{"formula": "amorphous In-Zn oxide (In:Zn = 2:1)", "case": "In atom (neighbours O at 2.08, 2.14, 2.20, 2.28 and 2.30 Å; H at 1.91 Å; nearest metal Zn at 2.99 Å; 1.91 Å from the defect) at interstitial H (charge -1; as H on metal; nearest metals In at 1.9 Å, In at 2.0 Å, Zn at 2.9 Å, In at 3.1 Å and In at 3.1 Å)", "xc": "DFT (r2SCAN)", "remark": "not checked against measurements; a learned potential made the glass; usually not the lowest form at this charge; without the cell's charged background, about 0.2 eV higher per unit of positive charge; with the core hole its sign may differ", "initial-state In 1s core-level shift (CLS) from the mean In binding energy in the defect-free film [eV]": 0.01, "initial-state In 1s core-level binding energy shift relative to the same atom in the defect-free structure [eV]": 0.12}
{"formula": "amorphous In₂O₃", "case": "In atom (bonded to 5 O; to 7 O without the defect; 2.32 Å from the defect) at an O vacancy (charge 0; the missing O was bonded to 4 In; nearest metals In at 2.0 Å, In at 2.1 Å, In at 2.3 Å, In at 2.8 Å and In at 3.4 Å)", "xc": "DFT (r2SCAN)", "remark": "not checked against measurements; a learned potential made the glass; the structure isn't a minimum in HSE06; it may ionize in a larger cell; with the core hole its sign may differ", "initial-state In 1s core-level shift (CLS) from the mean In binding energy in the defect-free film [eV]": 0.24, "initial-state In 1s core-level binding energy shift relative to the same atom in the defect-free structure [eV]": 0.49}
{"formula": "amorphous In-Ga-O with In:Ga = 2:1", "case": "In atom (with a share of the trapped electrons; neighbours O at 2.16, 2.18, 2.18 and 2.21 Å; nearest metal In at 2.83 Å; 2.98 Å from the defect) at interstitial H (charge -1; as a hydroxyl; nearest metals In at 2.8 Å, In at 2.9 Å, Ga at 2.9 Å, In at 3.0 Å and In at 3.1 Å)", "xc": "DFT (r2SCAN)", "remark": "not checked against measurements; a learned potential made the glass; metals trap two of the electrons, and in HSE06 such forms are almost never as stable as charge +1; includes a lasting rearrangement of the glass; without the cell's charged background, about 0.2 eV higher per unit of positive charge; with the core hole its sign may differ", "initial-state In 1s core-level shift (CLS) from the mean In binding energy in the defect-free film [eV]": 0.39, "initial-state In 1s core-level binding energy shift relative to the same atom in the defect-free structure [eV]": 0.35}
{"formula": "amorphous In-Zn-O with In:Zn = 5:1", "case": "In atom (bonded to 5 O; 2.61 Å from the defect) at interstitial H (charge -1; as a hydroxyl; nearest metals In at 2.5 Å, In at 2.5 Å, In at 2.6 Å, In at 2.9 Å and In at 2.9 Å)", "xc": "DFT (r2SCAN)", "remark": "not checked against measurements; a learned potential made the glass; the structure isn't a minimum in HSE06; it may ionize in a larger cell; metals trap two of the electrons, and in HSE06 such forms are almost never as stable as charge +1; includes a lasting rearrangement of the glass; without the cell's charged background, about 0.2 eV higher per unit of positive charge; with the core hole its sign may differ", "initial-state In 1s core-level shift (CLS) from the mean In binding energy in the defect-free film [eV]": 0.35, "initial-state In 1s core-level binding energy shift relative to the same atom in the defect-free structure [eV]": -0.06}
{"formula": "amorphous In-Ga-O with In:Ga = 1:2", "case": "In atom (bonded to 6 O; 2.95 Å from the defect) at interstitial H (charge +1; as a hydroxyl; nearest metals Ga at 2.4 Å, In at 2.6 Å, In at 2.7 Å, In at 2.9 Å and Ga at 3.1 Å)", "xc": "DFT (r2SCAN)", "remark": "not checked against measurements; a learned potential made the glass; without the cell's charged background, about 0.2 eV higher per unit of positive charge; with the core hole its sign may differ", "initial-state In 1s core-level shift (CLS) from the mean In binding energy in the defect-free film [eV]": 0.18, "initial-state In 1s core-level binding energy shift relative to the same atom in the defect-free structure [eV]": 0.18}
{"formula": "amorphous multicomponent oxide with In, Ga and Zn cations in a mole ratio of 3:2:1", "case": "In atom (bonded to 6 O; 3.74 Å from the defect) at an O vacancy holding one H (charge -1; as H on metal; the missing O was bonded to 2 In, 1 Ga and 1 Zn; nearest metals Ga at 2.1 Å, In at 2.1 Å, Zn at 2.5 Å, In at 2.5 Å and In at 3.6 Å)", "xc": "DFT (r2SCAN)", "remark": "not checked against measurements; a learned potential made the glass; metals trap two of the electrons, and in HSE06 such forms are almost never as stable as charge +1; includes a lasting rearrangement of the glass; without the cell's charged background, about 0.2 eV higher per unit of positive charge; with the core hole its sign may differ", "initial-state In 1s core-level shift (CLS) from the mean In binding energy in the defect-free film [eV]": -0.53, "initial-state In 1s core-level binding energy shift relative to the same atom in the defect-free structure [eV]": -0.20}
{"formula": "amorphous multicomponent oxide with In, Ga and Zn cations in a mole ratio of 2:1:2", "case": "In atom (bonded to 5 O; 2.98 Å from the defect) at interstitial H (charge -1; as H on metal; nearest metals Zn at 1.6 Å, In at 2.1 Å, In at 2.6 Å, In at 3.0 Å and In at 3.4 Å)", "xc": "DFT (r2SCAN)", "remark": "not checked against measurements; a learned potential made the glass; usually not the lowest form at this charge; without the cell's charged background, about 0.2 eV higher per unit of positive charge; with the core hole its sign may differ", "initial-state In 1s core-level shift (CLS) from the mean In binding energy in the defect-free film [eV]": 0.02, "initial-state In 1s core-level binding energy shift relative to the same atom in the defect-free structure [eV]": -0.02}
{"formula": "amorphous In-Ga-Zn oxide (In:Ga:Zn = 10:1:1)", "case": "In atom (bonded to 6 O; to 5 O without the defect; 4.00 Å from the defect) at an O vacancy holding two H (charge 0; as two H on metals; the missing O was bonded to 3 In and 1 Ga; nearest metals Ga at 1.8 Å, In at 2.3 Å, In at 2.4 Å, In at 2.5 Å and In at 3.6 Å)", "xc": "DFT (r2SCAN)", "remark": "not checked against measurements; a learned potential made the glass; includes a lasting rearrangement of the glass; with the core hole its sign may differ", "initial-state In 1s core-level shift (CLS) from the mean In binding energy in the defect-free film [eV]": 0.19, "initial-state In 1s core-level binding energy shift relative to the same atom in the defect-free structure [eV]": 0.10}
{"formula": "amorphous In-Zn-O with In:Zn = 1:1", "case": "In atom (bonded to 5 O; 3.87 Å from the defect) at an O vacancy with one H 2.3 Å away (charge -1; as H on metal; the missing O was bonded to 1 In and 3 Zn; the metals nearest to the vacant site are In at 1.5 Å, Zn at 1.7 Å, Zn at 1.9 Å, Zn at 2.4 Å and Zn at 3.4 Å)", "xc": "DFT (r2SCAN)", "remark": "not checked against measurements; a learned potential made the glass; it may ionize in a larger cell; metals trap two of the electrons, and in HSE06 such forms are almost never as stable as charge +1; without the cell's charged background, about 0.2 eV higher per unit of positive charge; with the core hole its sign may differ", "initial-state In 1s core-level shift (CLS) from the mean In binding energy in the defect-free film [eV]": -0.12, "initial-state In 1s core-level binding energy shift relative to the same atom in the defect-free structure [eV]": 0.12}